Computed values

DFT (PBEsol) run on Co (space group P63/mmc, No. 194), freestanding 0.79-nm-thick (0001)-oriented thin film, 4 atomic layers thick, top surface covered by an ordered nitrogen overlayer at 9.6 atoms nm⁻² finished: geometry-optimised interlayer separation (layers 1 and 2 from the top) = 1.996 Å, geometry-optimised interlayer separation (layers 2 and 3 from the top) = 2.005 Å, geometry-optimised interlayer separation (layers 3 and 4 from the top) = 1.929 Å